DFT results

| Compound | Symmetry | Method | Result |
|---|---|---|---|
| rock-salt CrC | - | AM05 | net moment 0.61 μB per atom |
| RbCuSe | P-6m2, #187 | r2SCANh | calculated band gap 1.10 eV |